r²SCAN on r²SCAN+rVV10 geometries gives reacted SiH3(NiPr2) (split into C6H16NSi (on Cu) and H (on Cu)) on adsorbate-free Cu (111) facet (areal coverage of 1.14 per square nanometer) (remark: other products may be lower) a work function with the adsorbate of 3.82 eV.
r²SCAN on r²SCAN+rVV10 geometries predicts that intact adsorbed AlHMe2 on adsorbate-free Ru (0001) facet (areal coverage of 0.99 per square nanometer) (remark: at best metastable, as a reacted form is lower) has a work function with the adsorbate of 4.25 eV.
r²SCAN on r²SCAN+rVV10 geometries gives intact adsorbed SiMe3Cl on adsorbate-free Ir (111) facet (areal coverage of 0.98 per square nanometer) (remark: at best metastable, as a reacted form is lower) a work function with the adsorbate of 4.29 eV.
r²SCAN on r²SCAN+rVV10 geometries predicts that intact adsorbed C2H4 on bare TiN(100) surface (areal coverage of 0.86 per square nanometer) has a work function with the adsorbate of 2.61 eV.
r²SCAN on r²SCAN+rVV10 geometries predicts that reacted SiH(NMe2)3 (split into C6H18N3Si (on Al and Ni) and H (on Ni)) on bare NiAl(110) surface (areal coverage of 1.08 per square nanometer) (remark: other products may be lower) has a work function with the adsorbate of 3.09 eV.
r²SCAN on r²SCAN+rVV10 geometries gives intact adsorbed SiMe2(NMe2)2 on distorted, bare (100) slab of cubic TaN (areal coverage of 0.65 per square nanometer) (remark: the thin slab distorts; the surface is metastable, as it has a lower form; partly dissociated, with a bond stretched by over 18%) a work function with the adsorbate of 2.71 eV.
r²SCAN on r²SCAN+rVV10 geometries gives reacted InCl3 (split into In (on Mo) and 3 × Cl (on Mo)) on bare Mo(110) (coverage 0.89 per nm²) (remark: other products may be lower) a work function with the adsorbate of 4.39 eV.
r²SCAN on r²SCAN+rVV10 geometries predicts that intact adsorbed AlEt3 on bare CoSi2(111), ending in a Si-Co-Si trilayer (coverage 0.91 per nm²) (remark: at best metastable, as a reacted form is lower) has a work function with the adsorbate of 4.69 eV.